DFT results

r²SCAN with spin-orbit coupling gives Cl2 In1 Tl1 (P2₁/m, monoclinic) a r²SCAN band gap including spin–orbit coupling of 1.68 eV.
r²SCAN with spin-orbit coupling gives Ra4SrUO8 (C2) a r²SCAN band gap including spin–orbit coupling of 1.76 eV.
r²SCAN with spin-orbit coupling gives SnTa2O6 (C2/c) a r²SCAN band gap including spin–orbit coupling of 2.40 eV.
r²SCAN with spin-orbit coupling gives As2 Au1 Li5 (Pmma, orthorhombic) a r²SCAN band gap including spin–orbit coupling of 0.00 eV.